TS of the protolysis Sn(CH₃)(NH₂)₃(g) + NH₃(g) → Sn(NH₂)₄(g) + CH₄(g), via the spin-singlet route by ωB97X-D3(BJ) -> H-C distance (forming bond) 1.51 Å, H-C Mayer bond order (forming bond) 0.45
TS of the protolysis Ga(CH₃)₂(NH₂)(g) + NH₃(g) → Ga(CH₃)(NH₂)₂(g) + CH₄(g), via the spin-singlet route by ωB97X-D3(BJ) -> H-C distance (forming bond) 1.43 Å, H-C Mayer bond order (forming bond) 0.46
TS(Ti(CH₃)Cl₃ + SiH₂Cl₂ → Ti(SiHCl₂)Cl₃ + CH₄, gas-phase silylation), via the spin-singlet route by ωB97X-D3(BJ) -> H-C distance (forming bond) 1.44 Å, H-C Mayer bond order (forming bond) 0.34
the transition state of the gas-phase protolysis Sn(CH3)4 + CH3C(O)OH → Sn(CH3C(O)O)(CH3)3 + CH4, singlet path by ωB97X-D3(BJ) -> H-C distance (forming bond) 1.34 Å, H-C Mayer bond order (forming bond) 0.50